First-principles data

At the r2SCAN + Boltzmann transport with a constant mean free path level, tetragonal PdBi2O4 [I4cm, tetragonal] (r2SCAN structure) (remark: this method missed its lab check; it has a gap, or nearly one, in some functional, so may be no metal) shows an apparent Hall density at T = 295 K based on the magnitude of the average RH of 0.529 ×10²² cm⁻³ and a 295 K Hall mobility per nm of MFP of 1.68 cm²/Vs. At the ωB97X-D3(BJ) level, gaseous ZnH(OtBu)⁻ (doublet, anion of: (tert-butoxo)hydridozinc) (remark: the ion is at best metastable) shows a distance from central Zn to ligand H of 1.640 angstrom, an internuclear separation R(Zn–O) of 1.918 angstrom and a H–Zn–O valence angle of 123 deg. At the DFT (r2SCAN) level, an H atom (neighbours Zn at 1.60 Å (which has 3 O), In at 1.96 Å (4 O); nearest O at 2.56 and 2.58 Å) at interstitial H (charge -1; as H on metal; nearest metals Zn at 1.6 Å, In at 2.0 Å, Zn at 2.5 Å, Zn at 2.5 Å and Ga at 3.0 Å) in amorphous InGaZnO4 (remark: such values missed their lab check, which had only other elements; a learned potential made the glass; usually not the lowest form at this charge) shows a C_Q(²H) of 0.053 MHz and a quadrupole asymmetry parameter η of 0.62. At the r2SCAN+rVV10 level, wurtzite AlN with La on 33.3% of the cation sites ((0001) film at +2% biaxial strain, one quasi-random Al32La16N48 cell) shows an effective coordination number of aluminum of 3.9, an average length of bonds to Al of 1.942 angstrom, an effective coordination number of lanthanum of 4.1, an average length of bonds to La of 2.388 angstrom, an effective coordination number of nitrogen of 3.0 and an average length of bonds to N of 1.968 angstrom. According to ωB97M-V//r2SCAN+rVV10, the etch step (*CH2)(*O)2SiF + HF(g) + H2O(g) → (*O)2SiF2 + *CH3 + H2O(g) (HF breaking the Si-C back bond, with H2O as the proton's relay; CH2 in place of one of the site's O neighbours) on silanol-terminated alpha-cristobalite SiO2 (101) surface, 4.9 OH nm⁻², all single silanols (1.63 nm² cell) (remark: r2SCAN+rVV10 missed its lab check on barriers) has a forward activation barrier starting from the adsorbed reactant of 2.33 eV, a transition-state energy relative to the separated reactants of 1.15 eV and an ETS − E_products(ads) of 2.17 eV. According to r2SCAN + T-matrix and Boltzmann transport, silicon replacing phosphorus in c-boron phosphide (charge -1, no free-carrier scattering) (remark: this method missed its lab check on dopants that give free carriers; the change in the bonds probably reaches beyond the atoms calculated) has a κ_lat(300 K) at a defect concentration of 1×10¹⁷ cm⁻³ of 473 W m-1 K-1, a lattice component of the thermal conductivity at room temperature with 1 × 10¹⁸ defects per cm³ of 472 W m-1 K-1, a κL at room temperature with 1 × 10¹⁹ defects/cm³ of 470 W m-1 K-1, a κL at room temperature with 1 × 10²⁰ defects/cm³ of 445 W m-1 K-1 and a κL at room temperature with 1 × 10²¹ defects/cm³ of 335 W m-1 K-1. At the CCSD(T)//ωB97X-D3(BJ) level, the gas-phase DEA channel RuF(OH) + e⁻ → RuF + OH⁻ (remark: not checked against measurements) shows a thermodynamic threshold energy at 0 K of 2.48 eV. At the rev-vdW-DF2//r2SCAN+rVV10 level, the removal of one surface atom as HfCl4(g) on hydroxylated monoclinic HfO2(-111) with 2.3 terminal and 2.3 bridging OH per nm², after adsorption of 6.1 HCl per nm² (1.31 nm² cell) (remark: not checked against measurements; an upper bound) shows a removal energy at the easiest site found, with any ligands taken from the surface of 5.17 eV. According to DFT (r2SCAN), In2O3 (space group Ia-3) with 4.17% of the O atoms replaced by H (1.9×10²¹ cm⁻³) (periodic array of neutral dopants, at the undoped r2SCAN lattice, no spin-orbit coupling) (remark: not checked against measurements) has a Fermi level position above the CBM (pristine host, same electron density, compensating jellium) of 1.702 eV. According to HSE06 on r2SCAN geometries, an In atom (neighbours O at 2.09, 2.11, 2.16, 2.18 and 2.20 Å; nearest metal In at 3.22 Å; 4.87 Å from the defect) at an O vacancy (charge +1; the missing O was bonded to 3 In; nearest metals In at 1.9 Å, In at 2.2 Å, In at 2.3 Å, Ga at 3.0 Å and Zn at 3.1 Å) in a-In–Ga–Zn–O with cation ratio In:Ga:Zn = 4:2:3 (remark: not checked against measurements; a learned potential made the glass; it may ionize in a larger cell; this method's Ga and In couplings were 30 to 70% too small in two measured radicals; the isotropic part lacks core polarization; this form is never the stable one in HSE06) has an a_iso(¹¹⁵In) of 124 MHz, a ¹¹⁵In HFCC (smallest-magnitude principal component) of 120 MHz, a ¹¹⁵In HFCC (intermediate-magnitude principal component) of 120 MHz and a ¹¹⁵In HFCC (largest-magnitude principal component) of 132 MHz. At the scalar-relativistic r2SCAN level, a single gas-phase pair of neutral He and Tc atoms (lowest electronic state found, relative to the separate atoms) (remark: not checked against measurements) shows an interaction energy at a separation of 0.07 Å of 10161.3 eV, an interaction energy at a separation of 0.1 Å of 5925.3 eV, an interaction energy at a separation of 0.125 Å of 4096.7 eV, an interaction energy at a separation of 0.15 Å of 2967.5 eV, an interaction energy at a separation of 0.2 Å of 1733.2 eV and an interaction energy at a separation of 0.25 Å of 1125.7 eV. According to RPBE//r2SCAN+rVV10, the removal of one surface atom as CoF3(g) on initially bare CoSi2(111), ending in a Si-Co-Si trilayer, after adsorbing 16.4 F per nm² (1.10 nm² cell) (remark: not checked against measurements; a rebuilt layer, which a real surface needn't reach; an upper bound; r2SCAN+rVV10's magnetism here may be an artefact) has a removal energy at the easiest site found, with any ligands taken from the surface of 4.50 eV. At the DFT (r2SCAN) level, an In atom (bonded to 6 O; to 5 O without the defect; 3.94 Å from the defect) at interstitial H (charge -1; as H on metal; nearest metals Zn at 1.7 Å, Zn at 1.8 Å, In at 2.6 Å, In at 2.9 Å and Ga at 3.0 Å) in a-In–Ga–Zn–O with cation ratio In:Ga:Zn = 5:1:6 (remark: such values missed their lab check, which had only other elements; a learned potential made the glass; usually not the lowest form at this charge) shows a ¹¹⁵In NQCC (C_Q) of 339 MHz and a quadrupole asymmetry parameter η of 0.72. At the DFT (r2SCAN) level, an O atom (bonded to 2 Ga and 1 Zn; to 2 Ga and 2 Zn without the defect; 3.72 Å from the defect) at interstitial H (charge +1; as a hydroxyl; nearest metals Ga at 2.3 Å, Ga at 2.4 Å, Zn at 2.4 Å, Ga at 2.7 Å and Ga at 2.8 Å) in amorphous ternary oxide containing gallium and zinc in a mole ratio of 5 to 1 (remark: such values missed their lab check; a learned potential made the glass) shows an electric quadrupole coupling constant C_Q of the O-17 nucleus of -5.56 MHz and a quadrupole asymmetry parameter η of 0.35. At the r2SCAN-D4//ωB97X-D3(BJ) level, gaseous SiMe3(OMe) (name: methoxytrimethylsilane) (remark: not checked against measurements) shows a first vertical ionization energy of 9.27 eV and an adiabatic ionisation potential (AIP) of 8.87 eV. At the hybrid DFT (HSE06) level, interstitial oxygen in amorphous indium zinc oxide (In:Zn = 1:1) (at a site where it rests at charge 0 as a peroxide ion, with O bonded to Zn at 2.12 Å, In at 2.19 Å, and O bonded to In at 2.25 Å, In at 2.34 Å, In at 2.55 Å, Fermi level at the conduction band minimum, against ½O2) (remark: a learned potential made the glass; not checked against measurements, and a related check on crystals missed; one site in one model) shows an E^f (q = 0) of 0.66 eV. According to harmonic transition-state theory on optB88-vdW//rev-vdW-DF2, N(CH3)2 transfer from Al(N(CH3)2)3Cl* to the Al/Ir-terminated IrAl(110) surface to give Al(N(CH3)2)2Cl* and N(CH3)2* (remark: the same calculation in rev-vdW-DF2 missed its lab check on barriers; DFT didn't follow the whole path) has a decadic logarithm of the forward rate coefficient in s⁻¹ at 200 °C of 7.2, a decadic logarithm of the forward rate coefficient in s⁻¹ at 300 °C of 8.2, a decadic logarithm of the forward rate coefficient in s⁻¹ at 400 °C of 8.9 and a log10 of the reverse reaction rate per site in s⁻¹ at unit coverages and 300 °C of 2.9. According to B2GP-PLYP-D3(BJ)//ωB97X-D3(BJ), the gas-phase ionizing electron–Rh(NH2)(OAc)2 collision yielding Rh(NH2)(OAc) + OAc⁺ + 2e (fragment ion rearranged) (remark: not checked against measurements) has a thermodynamic threshold energy at 0 K of 10.91 eV. According to hybrid DFT (HSE06), zirconium replacing yttrium in cubic yttrium oxide (on the 8a site with 6 O neighbours at a mean 2.28 Å, with the pure elements as reservoirs) (remark: a lower state may be missing; a hybrid suits this metal reservoir poorly; not checked against measurements) has a formation energy with the Fermi level at midgap of -0.36 eV, a favored charge state for the Fermi level at the gap center of 1 e, a formation energy E_f of the defect with charge +1 for a Fermi level at the top of the valence band of -3.18 eV, a formation energy E_f of the defect with charge 0 for a Fermi level at the top of the valence band of 1.86 eV and a formation energy E_f of the defect with charge -1 for a Fermi level at the top of the valence band of 7.29 eV. At the r2SCAN on HSE06 geometries level, Sn on Si's site next to interstitial F in diamond cubic Si [Fd-3m] (charge 0, spin 1/2, about Cs symmetry, nucleus: Si with 4 Si at 2.36 Å, 4.45 Å from the atom with the most spin, mean of 3 alike) (remark: this charge is never the stable one; probably depends on the cell's size; the isotropic part lacks core polarization) shows a ²⁹Si a_iso of -31.9 MHz and an anisotropic HF interaction constant b for ²⁹Si (defined by A∥ = a + 2b) of 0.28 MHz. At the DFT (r2SCAN) level, an In atom (bonded to 5 O; to 4 O without the defect; 3.29 Å from the defect) at interstitial H (charge +1; as a hydroxyl; nearest metals In at 2.6 Å, In at 2.8 Å, In at 2.9 Å, In at 3.2 Å and In at 3.3 Å) in amorphous In2O3 (remark: not checked against measurements; a learned potential made the glass; without the cell's charged background, about 0.2 eV higher per unit of positive charge; with the core hole its sign may differ) shows an initial-state chemical shift of the In 1s binding energy from its mean in the defect-free film of 0.38 eV and an initial-state In 1s core-level binding energy shift relative to the same atom in the defect-free structure of 0.02 eV. According to DD-RSH-CAM, interstitial tantalum in cubic boron nitride (remark: a lower state may be missing; spin-orbit coupling matters here, and is left out; less sure for a partly filled d or f shell; the guest may have taken a host atom's site; this method missed its lab check) has a (3+/4+) thermodynamic transition level above the valence band edge of 1.59 eV and a (3+/4+) thermodynamic transition level below the conduction band edge of 4.95 eV. According to r2SCAN + dilute-defect thermodynamics with r2SCAN vibrations, an aluminum vacancy defect in cubic zirconium trialuminide (Al3Zr) [Pm-3m, cubic] (remark: this method missed its lab check on diffusion in compounds) has a lg cd at thermal equilibrium, 400 °C, stoichiometric material, cd per lattice site of -5.2, a log10 ceq (per lattice site) at 400 °C, Al-rich by 0.2 at.% of -6.2 and a log10 ceq (per lattice site) at 400 °C, Zr-rich by 0.2 at.% of -4.1. At the a mean-field microkinetic model on rev-vdW-DF2 (worse than guessing on published processes) level, Ru thermal ALD on Ru(0001) with Ru(dmpd)2 as precursor and (CH3)2NNH2 as co-reactant (doses: 10 Pa for 2 s then 100 Pa for 10 s, with 5 s purges, dmpd: 2,4-dimethylpentadienyl) (remark: this model missed its lab check; the model has no sink for the precursor's carbon, so any that stays limits growth; self-limited growth, with solid C favoured) shows a net areal density of Ru atoms added per cycle at 400 °C of 0.31 atoms/nm².